## monoclinic Al2TeS2 (Cc)
vdW-DF-cx results
remark: doubtful: it includes the strain energy of another functional's geometry
energy of mixing from Al2Te3 and Al2S3 in the Cc structure: 41.42 meV/atom